Calculated properties

| Compound | Symmetry | Case | Theory | Remark | Result |
|---|---|---|---|---|---|
| Ga3NPAs | Imm2 | (010) surface, 3.7 Å film | HSE06 hybrid DFT | - | mean nearest-neighbour distance 2.102 angstrom; slab thickness between the outermost nuclei 4.629 angstrom; smallest interatomic separation 1.843 angstrom |
| Mn2SnS6 | C2/m | neutral native Mn interstitial, 27-atom supercell, referenced to the pure elements | BEEF-vdW | doubtful: it includes the strain energy of another functional's geometry | formation energy -0.9 eV |
| Ru7Ir3 | P-6m2 | - | PET-MAD-S 1.6 (machine-learned potential) | - | formation energy 0.0 eV atom⁻¹ |
| LiYF4 | I41/a | neutral Y-on-Li antisite, 24-atom supercell, referenced to the pure elements | r2SCAN-L | doubtful: it includes the strain energy of another functional's geometry | formation energy 3.3 eV |
| CoTeI | C2/m | 2D sheet, 3L | HSE06 hybrid DFT | - | calculated energy band gap 1.2 eV |
| PdNi2B | Cmcm | (001) surface plane, film thickness 13.3 Å | DFT (PBEsol) | - | vacuum work function 4.3 eV |
| FeAlGe | P42/mmc | - | TM | - | DOS within ~0.4 eV of E_F 0.670 states/eV per atom |
| KZrSe2F | P21/m | (010) surface plane, film thickness 7.7 Å | HSE06 hybrid DFT | - | calculated energy band gap 2.9 eV |
| HfNiGe | Pnma | (100) surface plane, film thickness 6.4 Å | PET-OMat-S (machine-learned potential) | - | surface energy per unit area 2.0 J m⁻² |
| Ge5Si7 | P2 | Ga substituting for Ge (site 1 of 3), 1-in-10 replacement | HSE06 hybrid DFT | - | calculated largest E_g near the Fermi energy 0.834 eV; calculated HOMO-LUMO gap 0.000 eV |
| V2Al3 | P4132 | (001) surface plane, film thickness 10.0 Å | r2SCAN+rVV10 | - | vacuum work function 4.3 eV |
| TiRh8 | I4/mmm | - | DFT (PBEsol) | - | elastic stiffness constant C33 408.0 GPa; elastic stiffness constant C44 191.1 GPa; Poisson's ratio (Voigt–Reuss–Hill average) 0.270; longitudinal wave velocity of the polycrystalline aggregate 6.357 km/s; isotropic aggregate V_S 3.567 km/s; θ_D^el 494.8 K |